Calculated properties

V2IrRh5 (Amm2) by MS-B86bl → average DOS within approximately ±0.4 eV of the Fermi level 0.625 states/eV per atom
tetragonal Ca2HfP3Pt7 (#119), neutral Ca self-interstitial, 26-atom simulation cell by HSE06 → average DOS within approximately ±0.4 eV of the Fermi level 0.260 states/eV per atom
orthorhombic SbSc5Si2 (#69), neutral Si-on-Sb antisite defect, 32-atom simulation cell by r²SCAN+SOC → average DOS within approximately ±0.4 eV of the Fermi level 1.099 states/eV per atom
Hf2Fe3Sn (P63/mmc), neutral Hf vacancy, 36-atom cell by r²SCAN+rVV10 → average DOS within approximately ±0.4 eV of the Fermi level 0.607 states/eV per atom, spin polarisation near the Fermi level -17.12 %, maximum spin magnetic moment on a single atom 2.411 Bohr magnetons
orthorhombic HfNZr2 (#36), neutral N vacancy, 32-atom simulation cell by r²SCAN+D3(BJ) → average DOS within approximately ±0.4 eV of the Fermi level 0.639 states/eV per atom
HfTaV (P3m1) by vdW-DF2 → average DOS within approximately ±0.4 eV of the Fermi level 1.391 states/eV per atom, spin polarisation near the Fermi level -7.18 %, maximum spin magnetic moment on a single atom 0.458 Bohr magnetons
hexagonal AlGa2N2P (#186), Si substituting for P, site fraction 1/6 by r2SCAN → average DOS within approximately ±0.4 eV of the Fermi level 0.063 states/eV per atom
half-Heusler BiNiZr, Fe substituting for Ni, site fraction 1/8 by WC → average DOS within approximately ±0.4 eV of the Fermi level 0.599 states/eV per atom
orthorhombic Ga (#63), (110) surface, 15.7 Å thin film by LDA → average DOS within approximately ±0.4 eV of the Fermi level 0.383 states/eV per atom
Rh5NiS8 (I-4m2) by MS-PBEl → average DOS within approximately ±0.4 eV of the Fermi level 0.542 states/eV per atom
hexagonal InN2Sc3 (#194), C substituting for N, site fraction 1/12 by PBEsol (remark: doubtful) → average DOS within approximately ±0.4 eV of the Fermi level 0.357 states/eV per atom
tetragonal Ag2PdSc3 (#123), neutral Sc vacancy (14-fold site), 24-atom simulation cell by BEEF-vdW → average DOS within approximately ±0.4 eV of the Fermi level 0.979 states/eV per atom